## porous organosilicate glass (SiCOH) with two methyl groups to three Si (modelled as Si27C18O45H54), reaction Si-CH3 + HBr → Si-Br + CH4 of one molecule with one Si-CH3 bond, at one 1.84 Å bond picked for a low transition state, with the attacked Si bonded to 3 O and 1 C, and the leaving C to 3 H and 1 Si at angles of 111°, 111° and 111° to the bond
PBE0-D3(BJ) on r2SCAN+rVV10 geometries results
remark: barely checked against measurements; the glass is a bond-switching model; probably about 0.2 eV too low, to judge by coupled cluster on molecules
barrier height ΔE‡ relative to the infinitely separated molecule and glass: 1.34 eV
activation energy relative to the molecule's lowest-energy state next to the bond: 1.78 eV

## amorphous SiO2 containing one OH for every six silicon atoms (simulated as Si36O75H6), reaction Si-OH + H2S → Si-SH + H2O of one molecule with one Si-OH bond, one site selected for low TS energy, d(Si–O) = 1.61 Å, ∠Si–O–H = 125°, attacked Si with 4 O neighbors, leaving O with 1 H and 1 Si
r2SCAN on r2SCAN+rVV10 geometries results
remark: barely checked against measurements; the glass is a bond-switching model; probably about 0.2 eV too low, to judge by coupled cluster on molecules; the highest of 2 saddles
barrier height ΔE‡ relative to the infinitely separated molecule and glass: 1.57 eV
activation energy relative to the molecule's lowest-energy state next to the bond: 1.68 eV

## vitreous ZrO2, reaction Zr-O + H2S → Zr-SH + H-O of one molecule with one Zr-O bond, bond selected as typical, Zr–O distance 2.04 Å, first shell of 6 O for the attacked Zr and 3 Zr for the leaving O, Zr–O–Zr angles involving the bond 106°, 142°
rev-vdW-DF2 on r2SCAN+rVV10 geometries results
remark: barely checked against measurements; a learned potential made the glass; other bonds change too; probably about 0.2 eV too low, to judge by coupled cluster on molecules; the search is unsure in glasses with a metal; the attacked bond doesn't fully break
barrier height ΔE‡ relative to the infinitely separated molecule and glass: 2.83 eV
activation energy relative to the molecule's lowest-energy state next to the bond: 0.68 eV

## BSG oxide with a 4:15 B-to-Si atomic ratio (simulation cell Si30B8O72), reaction Si-O + H2 → Si-H + H-O of one molecule with one Si-O bond, at one 1.63 Å bond picked for a low transition state and for a low product, with the attacked Si bonded to 4 O, and the leaving O to 1 B and 1 Si at an angle of 137° to the bond
rev-vdW-DF2 on r2SCAN+rVV10 geometries results
remark: barely checked against measurements; the glass is a bond-switching model; probably about 0.2 eV too low, to judge by coupled cluster on molecules
barrier height ΔE‡ relative to the infinitely separated molecule and glass: 2.10 eV
activation energy relative to the molecule's lowest-energy state next to the bond: 1.99 eV

## hydrogenated amorphous silicon carbide (SiC:H) with 42% H (modelled as Si40C44H60), reaction Si-H + HBr → Si-Br + H2 of one molecule with one Si-H bond, mean over 3 typical bonds
PBE0-D3(BJ) on r2SCAN+rVV10 geometries results
remark: barely checked against measurements; the glass is a bond-switching model; probably about 0.2 eV too low, to judge by coupled cluster on molecules; a higher saddle may lie on the way; at some sites it includes a lasting rearrangement of the glass
barrier height ΔE‡ relative to the infinitely separated molecule and glass: 1.52 eV

## β-Si3N4(0001) with 6.0 × 10¹⁴ NH2/cm² and 6.0 × 10¹⁴ NH/cm², etch step (*N)2(*NH)Si(OCH3) + HCl(g) → (*N)2(*NH)SiCl + CH3OH(g) (HCl replacing OCH3), 1.50 nm² slab model
HSE06-D3(BJ)//r2SCAN+rVV10 with a CCSD(T) cluster correction results
remark: r2SCAN+rVV10 missed its lab check on barriers; a higher saddle may lie on the way; the saddle may be that of another motion
energy of the transition state with respect to the infinitely separated reactants: 1.61 eV
E(TS) − E(adsorbed products): 1.84 eV

## SiOₓ (amorphous, x = 1.75, cell formula Si40O70), reaction Si-Si + NH3 → Si-NH2 + H-Si of one molecule with one Si-Si bond, attack at Si bearing 2 O and 2 Si, leaving Si bearing 3 O and 1 Si at 103°, 112° and 117° to the reacting bond, one 2.37 Å bond chosen for low transition-state energy
r2SCAN+rVV10 results
remark: barely checked against measurements; the glass is a bond-switching model; other bonds change too; probably about 0.2 eV too low, to judge by coupled cluster on molecules
barrier height ΔE‡ relative to the infinitely separated molecule and glass: 2.08 eV
activation energy relative to the molecule's lowest-energy state next to the bond: 2.54 eV

## α-cristobalite SiO2 cut along the (101) plane and hydroxylated to 4.9 Q³ Si–OH groups per nm², etch step (*NH)SiF(CH3)2 + HF(g) + NH3(g) → *NH2 + NH3(g) + SiF2(CH3)2(g) (HF breaking the last Si-N back bond, with NH3 as the proton's relay), 1.63 nm² slab model
RPBE//r2SCAN+rVV10 results
remark: r2SCAN+rVV10 missed its lab check on barriers; a higher saddle may lie on the way
energy of the transition state with respect to the infinitely separated reactants: -0.11 eV
E(TS) − E(adsorbed products): 0.66 eV

## vitreous GeSe2, reaction Se-Se + H2S → Se-SH + H-Se of one molecule with one Se-Se bond, at one typical 2.35 Å bond, attacked Se bonded to 1 Se and 1 Ge, leaving Se bonded to 1 Se and 1 Ge at 94° to the bond
rev-vdW-DF2 on r2SCAN+rVV10 geometries results
remark: barely checked against measurements; a learned potential made the glass; probably about 0.2 eV too low, to judge by coupled cluster on molecules; the highest of 2 saddles; leaves out any barrier to the bond's final parting; a higher saddle may lie on the way
barrier height ΔE‡ relative to the infinitely separated molecule and glass: 0.90 eV
activation energy relative to the molecule's lowest-energy state next to the bond: 1.27 eV

## amorphous SrTiO3, reaction Ti-O + H2 → Ti-H + H-O of one molecule with one Ti-O bond, at one 1.79 Å bond picked for a low transition state, with the attacked Ti bonded to 5 O, and the leaving O to 1 Ti and 3 Sr at angles of 108°, 119° and 131° to the bond
rev-vdW-DF2 on r2SCAN+rVV10 geometries results
remark: barely checked against measurements; a learned potential made the glass; other bonds change too; probably about 0.2 eV too low, to judge by coupled cluster on molecules; the search is unsure in glasses with a metal; reducing the cations instead may be far more favourable; the attacked bond doesn't fully break
barrier height ΔE‡ relative to the infinitely separated molecule and glass: 0.82 eV

## hydrogenated amorphous silicon carbonitride (SiCN:H) with 21% H (modelled as Si46N32C26H28), reaction Si-N + HCl → Si-Cl + H-N of one molecule with one Si-N bond, at one 1.71 Å bond picked for a low transition state and as typical, with the attacked Si bonded to 1 H and 3 N, and the leaving N to 1 H and 2 Si at angles of 92° and 131° to the bond
rev-vdW-DF2 on r2SCAN+rVV10 geometries results
remark: barely checked against measurements; the glass is a bond-switching model; this glass's gap and easiest reactions may be those of defects; probably about 0.2 eV too low, to judge by coupled cluster on molecules; the highest of 2 saddles; the attacked bond doesn't fully break
barrier height ΔE‡ relative to the infinitely separated molecule and glass: -0.39 eV
activation energy relative to the molecule's lowest-energy state next to the bond: 0.20 eV

## amorphous Zn2SiO4, reaction Si-O + H2 → Si-H + H-O of one molecule with one Si-O bond, at one 1.65 Å bond picked for a low product, with the attacked Si bonded to 4 O, and the leaving O to 1 Si and 2 Zn at angles of 91° and 111° to the bond
PBE0-D3(BJ) on r2SCAN+rVV10 geometries results
remark: barely checked against measurements; a learned potential made the glass; other bonds change too; probably about 0.2 eV too low, to judge by coupled cluster on molecules; the search is unsure in glasses with a metal; reducing the cations instead may be far more favourable
barrier height ΔE‡ relative to the infinitely separated molecule and glass: 2.05 eV
activation energy relative to the molecule's lowest-energy state next to the bond: 1.88 eV

## vitreous Hf2Si2O5N2, reaction Hf-O + NH3 → Hf-NH2 + H-O of one molecule with one Hf-O bond, minimum encountered when sampling such bonds
r2SCAN+rVV10 results
remark: barely checked against measurements; a learned potential made the glass; probably about 0.2 eV too low, to judge by coupled cluster on molecules; the search is unsure in glasses with a metal; includes a lasting rearrangement of the glass
barrier height ΔE‡ relative to the infinitely separated molecule and glass: -0.35 eV

## vitreous GeS2, reaction Ge-S + NH3 → Ge-NH2 + H-S of one molecule with one Ge-S bond, representative scissile bond of 2.22 Å, attacked Ge center 4-fold coordinated by S, departing S 2-fold by Ge with a bond angle of 100°
rev-vdW-DF2 on r2SCAN+rVV10 geometries results
remark: barely checked against measurements; a learned potential made the glass; other bonds change too; probably about 0.2 eV too low, to judge by coupled cluster on molecules; the highest of 2 saddles
barrier height ΔE‡ relative to the infinitely separated molecule and glass: 1.10 eV

## amorphous H12Si108 (a-Si:H, 10 at.% H), reaction Si-H + H2S → Si-SH + H2 of one molecule with one Si-H bond, avg. over 3 typical bond sites
PBE0-D3(BJ) on r2SCAN+rVV10 geometries results
remark: barely checked against measurements; a learned potential made the glass; some cells of the glass have a lower form; probably about 0.2 eV too low, to judge by coupled cluster on molecules
barrier height ΔE‡ relative to the infinitely separated molecule and glass: 1.63 eV

## vitreous Si2N2O, reaction Si-O + H2S → Si-SH + H-O of one molecule with one Si-O bond, avg. over 3 typical bond sites
r2SCAN+rVV10 results
remark: barely checked against measurements; a learned potential made the glass; probably about 0.2 eV too low, to judge by coupled cluster on molecules; at some sites the attacked bond doesn't fully break; at some sites a higher saddle may lie on the way
barrier height ΔE‡ relative to the infinitely separated molecule and glass: 3.59 eV